Formula, System, Functional, Remark, Calculated band gap [eV]
HfSe₂ monolayer on a polar CuInP₂Se₆ monolayer, "cells: √3×√3 on 1×1, rotation: 30°, strained to fit: polar layer, its dipole: toward HfSe₂, its contact side: with Cu", rev-vdW-DF2 with spin-orbit coupling, not checked against measurements, 0.3